Computed values

We ran optB88-vdW on orthorhombic tin monoselenide [Pnma, orthorhombic] (+6.75% shear deformation between [010] and [100]) and found that its E_strained − E_unstrained is 2.359 meV/atom and its shear stress τ is 0.448 GPa.
We ran PBEsol on ordered Mg0.25Zn0.75S0.75Se0.25 [Amm2, orthorhombic] (-3% (001) biaxial strain, out-of-plane dimension fixed) and found that its E_strained − E_unstrained is 18.65 meV/atom and its average of the two in-plane principal stresses (tension taken as positive) is -5.101 GPa.